Simulation summary

compound	space group	case	method	remark	result
wurtzite AlN	P63mc	B on Al's site next to interstitial H, net spin 1 μB at charge 0 and 0 μB at charge -1, in a metastable form at charge -1	DD-r²SCAN + one-dimensional multiphonon theory with HSE06 coupling	one charge is never the lowest (negative U); such values missed their lab check badly, and real capture can be far faster	direct nonradiative multiphonon electron capture cross section at T = 300 K, initial charge state 0 2e-14 cm²
gallium monoarsenide (GaAs)	-	complex formed by substitutional S on the As site and H at an interstitial site, net spin 0 μB at charge +2 and 1 μB at charge +1, in a metastable form at charge +1	r²SCAN + one-dimensional multiphonon theory with HSE06 coupling	one charge is never the lowest (negative U); the pair isn't bound at some charges; such values missed their lab check badly, and real capture can be far faster	direct nonradiative multiphonon hole capture cross section at T = 300 K, initial charge state +1 2.1e-17 cm²
4H-carborundum	-	substitutional Al on the C site, on the hexagonal site of C, net spin 1 μB at charge 0 and 0 μB at charge -1, in a metastable form at charge -1	HSE06 + one-dimensional multiphonon theory	the same atoms are lower as another defect; other routes probably dominate; such values missed their lab check badly, and real capture can be far faster	direct nonradiative multiphonon electron capture cross section at T = 300 K, initial charge state 0 6.5e-20 cm²; direct nonradiative multiphonon electron capture cross section at T = 150 K, initial charge state 0 5.6e-20 cm²; direct nonradiative multiphonon electron capture cross section at T = 450 K, initial charge state 0 1.1e-19 cm²; electron trapping coefficient at 300 K via direct multiphonon emission, trap charge state 0 prior to capture 1.3e-12 cm³/s; thermal activation energy of σn near 300 K, electron capture at q = 0 0.02 eV
m-hafnium dioxide	-	complex formed by substitutional Al on the Hf site and substitutional Al on the Hf site, net spin 1 μB at charge +1 and 0 μB at charge 0	DD-r²SCAN + one-dimensional multiphonon theory with HSE06 coupling	the same atoms are lower as another defect; the host also self-traps holes; from an extrapolated curve; near or past the s-wave limit, so it only shows fast capture; such values missed their lab check badly, and real capture can be far faster	direct nonradiative multiphonon hole capture cross section at T = 300 K, initial charge state 0 1.6e-14 cm²
wurtzite GaN	P63mc	B on Ga's site next to a vacancy of N, net spin 0 μB at charge +3 and 1 μB at charge +2	r²SCAN + one-dimensional multiphonon theory with HSE06 coupling	one charge is never the lowest (negative U); the repulsion is overstated; such values missed their lab check badly, and real capture can be far faster	direct nonradiative multiphonon hole capture cross section at T = 300 K, initial charge state +2 4.2e-22 cm²
anatase TiO2	I41/amd	Zn on Ti's site, net spin 1 μB at charge +1 and 0 μB at charge 0	HISS + one-dimensional multiphonon theory with HSE06 coupling	the same atoms are lower as another defect; other routes probably dominate; such values missed their lab check badly, and real capture can be far faster	direct nonradiative multiphonon electron capture cross section at T = 300 K, initial charge state +1 1.7e-22 cm²
magnesium monoxide (MgO)	-	substitutional Ge on the Mg site, net spin 1 μB at charge +1 and 0 μB at charge 0	HSE06 + one-dimensional multiphonon theory	one charge is never the lowest (negative U); from an extrapolated curve; other routes probably dominate; such values missed their lab check badly, and real capture can be far faster	direct nonradiative multiphonon electron capture cross section at T = 300 K, initial charge state +1 8.3e-15 cm²; direct nonradiative multiphonon electron capture cross section at T = 150 K, initial charge state +1 1.1e-14 cm²; direct nonradiative multiphonon electron capture cross section at T = 450 K, initial charge state +1 1e-14 cm²; electron trapping coefficient at 300 K via direct multiphonon emission, trap charge state +1 prior to capture 1.6e-07 cm³/s; thermal activation energy of σn near 300 K, electron capture at q = +1 0.00 eV
cubic indium sesquioxide	-	substitutional Se on the O site, net spin 0 μB at charge +4 and 1 μB at charge +3	HISS + one-dimensional multiphonon theory with HSE06 coupling	it has rearranged away from the named sites; one charge is never the lowest (negative U); from an extrapolated curve; other routes probably dominate; such values missed their lab check badly, and real capture can be far faster	direct nonradiative multiphonon electron capture cross section at T = 300 K, initial charge state +4 2.6e-18 cm²
rutile tin(IV) oxide	-	substitutional N on the O site, net spin 2 μB at charge +3 and 1 μB at charge +2	DD-r²SCAN + one-dimensional multiphonon theory with HSE06 coupling	it has rearranged away from the named sites; one charge is never the lowest (negative U); from an extrapolated curve; other routes probably dominate; depends on where the coupling is taken; such values missed their lab check badly, and real capture can be far faster	direct nonradiative multiphonon electron capture cross section at T = 300 K, initial charge state +3 5.1e-16 cm²
monoclinic zirconium oxide	P21/c, No. 14	N at an interstitial site, net spin 0 μB at charge +1 and 1 μB at charge 0, in a metastable form at charge +1	HISS + one-dimensional multiphonon theory with HSE06 coupling	a lower electronic state was found; one charge is never the lowest (negative U); the carrier changes its orbital on the way; one vibration describes it poorly; the host also self-traps holes; such values missed their lab check badly, and real capture can be far faster	direct nonradiative multiphonon hole capture cross section at T = 300 K, initial charge state 0 7.2e-19 cm²
germanium (Ge)	-	complex formed by As on a lattice site and C on a lattice site, net spin 1 μB at charge 0 and 0 μB at charge -1	HISS + one-dimensional multiphonon theory with HSE06 coupling	the pair isn't bound at some charges; such values missed their lab check badly, and real capture can be far faster	direct nonradiative multiphonon electron capture cross section at T = 300 K, initial charge state 0 1.5e-14 cm²
α-quartz SiO2	P3221	C on O's site next to P on Si's site, net spin 1 μB at charge 0 and 0 μB at charge -1	HSE06 + one-dimensional multiphonon theory	depends on where the coupling is taken; such values missed their lab check badly, and real capture can be far faster	direct nonradiative multiphonon electron capture cross section at T = 300 K, initial charge state 0 2.9e-19 cm²; direct nonradiative multiphonon electron capture cross section at T = 150 K, initial charge state 0 1.7e-19 cm²; direct nonradiative multiphonon electron capture cross section at T = 450 K, initial charge state 0 7e-19 cm²; electron trapping coefficient at 300 K via direct multiphonon emission, trap charge state 0 prior to capture 4.8e-12 cm³/s; thermal activation energy of σn near 300 K, electron capture at q = 0 0.04 eV
cubic diamond (carbon)	-	complex formed by As on a lattice site and H at an interstitial site, net spin 1 μB at charge +1 and 0 μB at charge 0, in a metastable form at charge +1	r²SCAN + one-dimensional multiphonon theory with HSE06 coupling	the pair isn't bound at some charges; other routes probably dominate; such values missed their lab check badly, and real capture can be far faster	direct nonradiative multiphonon hole capture cross section at T = 300 K, initial charge state 0 1.8e-22 cm²
β-gallia	C2/m, No. 12	complex formed by substitutional Li on the Ga site and a vacant O site, on the Ga site with 4 O neighbours at a mean 1.84 Å and the O site with 3 Ga neighbours at a mean 1.91 Å, net spin 1 μB at charge +1 and 0 μB at charge 0	HISS + one-dimensional multiphonon theory with HSE06 coupling	the host also self-traps holes; from an extrapolated curve; such values missed their lab check badly, and real capture can be far faster	direct nonradiative multiphonon hole capture cross section at T = 300 K, initial charge state 0 8.6e-15 cm²
disilicon dinitride oxide (Si2N2O)	Cmc21, No. 36	substitutional Ni on the Si site, net spin 3 μB at charge -1 and 2 μB at charge -2	r²SCAN + one-dimensional multiphonon theory with HSE06 coupling	from an extrapolated curve; other routes probably dominate; such values missed their lab check badly, and real capture can be far faster	direct nonradiative multiphonon hole capture cross section at T = 300 K, initial charge state -2 5.2e-23 cm²
h-boron nitride	P63/mmc, No. 194	substitutional C on the B site, net spin 1 μB at charge 0 and 0 μB at charge -1	HISS + one-dimensional multiphonon theory with HSE06 coupling	such values missed their lab check badly, and real capture can be far faster	direct nonradiative multiphonon electron capture cross section at T = 300 K, initial charge state 0 2.8e-15 cm²